| Compound | Symmetry | System | Method | Result |
|---|---|---|---|---|
| PdCoNi2 | F-43m, cubic | - | PBE | V/N 12.3 A^3/atom |
| RuPdGe | P4/nmm, tetragonal | - | MACE-MPA-0 (machine-learned potential) | formation energy -0.17 eV atom⁻¹ |
| La2FeAlO6 | P4/mmm, tetragonal | - | PBE | net spin moment 0.25 μB/atom |
| copper germanium telluride | Imm2, orthorhombic | (100)-plane biaxial strain: +2%, cell clamped out of plane | PBEsol | density of states N(E) averaged over approximately E_F ± 0.2 eV 0.199 states/eV per atom; strain energy E_s 7.710 meV/atom; average of the two in-plane principal stresses (tension taken as positive) 2.344 GPa |